Q: What does DFT (LDA) give for monoclinic LaTaO4 (space group P21/c)?
A: The shortest distance between two atoms is 1.913 Å.

Q: What does DFT (LDA) give for a neutral selenium vacancy (site 3 of 7) in ordered MoSe1.75Te0.25 (space group P3m1) (48-atom cell, from the pure elements) (remark: doubtful: it includes the strain energy of another functional's geometry)?
A: The formation energy is 3.30 eV.

Q: What does MACE-MPA-0 (machine-learned potential) give for Sb2SeTe2 (space group Pm) (remark: doubtful: it includes the strain energy of another functional's geometry)?
A: The formation energy is -0.18 eV/atom.

Q: What does DFT-HSE06 give for the (111) face of diamond cubic Si (space group Fd-3m) (12.6 Å film, hydrogen-capped)?
A: The electron affinity is 3.53 eV.

Q: What does DFT-PBEsol give for the (100) face of SnSi2CGe2 (space group Imm2) (3.6 Å film)?
A: The ionization potential is 4.80 eV.

Task: estimate the r2SCAN+rVV10 result for the (110) surface of SrPd2BiP (space group I4mm) (6.6 Å film) (remark: doubtful: it includes the strain energy of another functional's geometry).
Answer: surface energy 0.86 J/m2

Task: estimate the MACE-MPA-0 (machine-learned potential) result for a neutral O interstitial in NiAs-type SnCu (space group P63/mmc) (32-atom cell, Cu-rich).
Answer: formation energy -0.92 eV

Q: What does DFT-PBEsol give for Li4C2PN3 (space group Amm2)?
A: The calculated band gap is 2.10 eV.